Simulation summary

1. zinc-blende gallium monophosphide, platinum incorporated on the gallium sublattice, total magnetic moment 2 μB for q = +1 and 3 μB for q = 0: HSE06 (remark: the spin is unsure) ΔQ (+1/0) 1.72 amu^½ Å, maximum atomic displacement between charge states +1 and 0 0.09 Å